Computed values

Calculations on α-manganese molybdate with HSE (remark: in its own antiferromagnetic order) yield a net magnetic moment μ of 0.00 μB/atom.
With LDA, we obtain for hexagonal vanadium diboride a net magnetic moment μ of 0.00 μB/atom.
With PBE0, we obtain for CoGa2O4 (Imma) (remark: in its own antiferromagnetic order) a net magnetic moment μ of 0.00 μB/atom.
With revPBE+D3, we obtain for TiMn2 (P63/mmc) a net magnetic moment μ of 0.00 μB/atom.
Calculations on L21 Pd$_2$TiIn with optB86b-vdW yield a net magnetic moment μ of 0.00 μB/atom.
Calculations on orthorhombic chromium monoboride with optB86b-vdW yield a net magnetic moment μ of 0.00 μB/atom.
Calculations on BiMn2O5 (Pbam) with PBE0 (remark: in its own antiferromagnetic order) yield a net magnetic moment μ of 0.00 μB/atom.
With vdW-DF-cx, we obtain for gadolinium hexaboride (GdB$_6$) (#221) (remark: in its own antiferromagnetic order) a net magnetic moment μ of 0.00 μB/atom.